Calculated properties

compound	symmetry	method	remark	result
CuAl (11-2) on RbErS2 (10-14)	-	r2SCAN+rVV10	-	shortest nearest-neighbor distance across the interface 2.30 Å; interface dipole 1.63 eV
Ba2NF (10-14) on SrTiO3 (100)	-	r2SCAN+rVV10	-	separation work 3.00 J/m^2; shortest nearest-neighbor distance across the interface 1.84 Å; interface dipole -2.67 eV
K2PtCl6 (100) on a BeSiN2 (010) substrate	-	r2SCAN+rVV10 with HSE06 band edges	-	VBM of K2PtCl6 relative to BeSiN2 -0.618 eV; CBM of K2PtCl6 relative to BeSiN2 -4.20 eV
Pna21 MgSiN2(010) on P-1 CaGe2O5(10-1)	-	r2SCAN+rVV10 with HSE06 band edges	-	VBM of MgSiN2 relative to CaGe2O5 1.36 eV; CBM of MgSiN2 relative to CaGe2O5 2.28 eV
Ag (110) on NbFeSb (110)	-	r2SCAN+rVV10	this method failed a lab check: work of separation	separation work 2.41 J/m^2
cubic GeTe (100) on a 6H SiC (10-10) substrate	-	r2SCAN+rVV10 with HSE06 band edges	-	VBM of GeTe relative to SiC 2.01 eV; CBM of GeTe relative to SiC -0.625 eV
ZrTi2Sb	P42/mmc	r2SCAN meta-GGA	-	volumetric mass density 6.61 g/cm3; ΔE vs. competing phases 166 meV atom⁻¹; crystal binding energy relative to isolated atoms 4.81 eV/atom; DOS at E_F 1.11 per eV per atom
Au(111) on Sr2TiO4(001) (K2NiF4 structure)	-	r2SCAN+rVV10	this method failed a lab check: a work of adhesion's change between two substrates	ideal work of separation (W_sep) 0.830 J/m^2; work of adhesion W_ad (at most 2γ_metal) 0.835 J/m^2; wetting angle θ 109 degrees
XeF2 (101) on tetragonal BaTiO3 (100)	-	r2SCAN+rVV10	-	separation work 0.692 J/m^2; shortest nearest-neighbor distance across the interface 2.16 Å; interface dipole -0.871 eV
AgLaOS (001) on In2Ge2O7 (110)	-	r2SCAN+rVV10	-	separation work 0.994 J/m^2; shortest nearest-neighbor distance across the interface 2.30 Å; interface dipole -1.00 eV
Fm-3m ScSe(100) on Pa-3 CuS2(100)	-	r2SCAN+rVV10	-	separation work 2.09 J/m^2; shortest nearest-neighbor distance across the interface 2.38 Å; interfacial contact potential -2.25 eV
YH2 (110) on TaN (10-10) (P-6m2)	-	r2SCAN+rVV10	-	separation work 1.91 J/m^2; shortest nearest-neighbor distance across the interface 2.35 Å; interfacial contact potential -3.72 eV
ZnTe (111)B on a La2GeI2 (0001) substrate	-	r2SCAN+rVV10 with HSE06 band edges	-	VBM of ZnTe relative to La2GeI2 0.341 eV; CBM of ZnTe relative to La2GeI2 1.74 eV
Na (100) on In (110), lattice match 2	-	r2SCAN+rVV10	-	separation work 0.866 J/m^2; shortest nearest-neighbor distance across the interface 3.09 Å; interfacial contact potential -1.42 eV
rhombohedral Na2Cd3Cl8	#166	r2SCAN meta-GGA	-	formation enthalpy -1.60 eV/atom
CoGe (001) on Cu (100), lattice match 4	-	r2SCAN+rVV10	-	separation work 2.89 J/m^2; shortest nearest-neighbor distance across the interface 2.30 Å; interfacial contact potential -0.370 eV
V (100) on InBr (010)	-	r2SCAN+rVV10	this method failed a lab check: work of separation	separation work 1.54 J/m^2
Mg3Ti deposited on a-ZrO2	-	r2SCAN with HSE06 band edges	a learned potential made the glass; doubtful	hole barrier height 4.34 eV
GaSe/HfS2 vdW heterojunction	-	r2SCAN+rVV10 with HSE06 band edges	this method failed a lab check: barrier for holes	VBM of HfS2 relative to GaSe -0.533 eV
La2Si2O7 (001) on GaAs (100), lattice match 2	-	r2SCAN+rVV10	-	separation work 0.743 J/m^2; shortest nearest-neighbor distance across the interface 1.94 Å; interface dipole -1.57 eV
rhombohedral Ga2O3 (10-11) on MgCO3 (10-14)	-	r2SCAN+rVV10	-	separation work 0.826 J/m^2; shortest nearest-neighbor distance across the interface 1.85 Å; interface dipole 0.718 eV
PbTi3O7 (001) on WSe2 (0001)	-	r2SCAN+rVV10	-	separation work 0.316 J/m^2; shortest nearest-neighbor distance across the interface 2.96 Å; interface dipole 0.118 eV
C2221 BaNb2O6(021) on Fd-3m Si(100)	-	r2SCAN+rVV10	-	separation work 1.63 J/m^2; shortest nearest-neighbor distance across the interface 1.65 Å; interface dipole -1.65 eV
tetragonal GeO2 (110) on a MgO (100) substrate, lattice match 2	-	r2SCAN+rVV10 with HSE06 band edges	-	VBM of GeO2 relative to MgO -2.69 eV; CBM of GeO2 relative to MgO -5.63 eV
WS2/MoSi2N4 vdW heterojunction	-	r2SCAN+rVV10 with HSE06 band edges	-	CBM of WS2 relative to MoSi2N4 -0.216 eV
C2/m AlNbO4(001) on Pnma SrV2O6(100)	-	r2SCAN+rVV10 with HSE06 band edges	-	VBM of AlNbO4 relative to SrV2O6 2.16 eV; CBM of AlNbO4 relative to SrV2O6 3.07 eV
Sb2S3 (100) on InGaSb2 (100) [zincblende (110)]	-	r2SCAN+rVV10	-	separation work 0.238 J/m^2; shortest nearest-neighbor distance across the interface 2.79 Å; interface dipole -0.119 eV
NaHoS2 (10-14) on Si (100)	-	r2SCAN+rVV10	-	shortest nearest-neighbor distance across the interface 2.27 Å
MoS2 on In2Se3-tet	-	r2SCAN+rVV10 with HSE06 band edges	-	CBM of MoS2 relative to In2Se3-tet -0.177 eV
Mg3P2O8 (011) on WSe2 (0001)	-	r2SCAN+rVV10	-	separation work 0.187 J/m^2; shortest nearest-neighbor distance across the interface 2.79 Å; interface dipole 0.175 eV
interface of Al0.5625Ga0.4375As0.9375Sb0.0625 with GaAs1−xSbx (x = 0.125) on InP(001)	-	HSE06 with spin–orbit coupling	-	CBM of GaAs0.875Sb0.125 relative to Al0.5625Ga0.4375As0.9375Sb0.0625 -0.535 eV; VBM of Al0.5625Ga0.4375As0.9375Sb0.0625 relative to GaAs0.875Sb0.125 -0.342 eV; calculated band gap of Al0.5625Ga0.4375As0.9375Sb0.0625 1.45 eV; calculated band gap of GaAs0.875Sb0.125 0.569 eV
R-3m MgCN2(01-12) on P63mc GaN(10-10)	-	r2SCAN+rVV10 with HSE06 band edges	-	VBM of MgCN2 relative to GaN -0.608 eV; CBM of MgCN2 relative to GaN 1.22 eV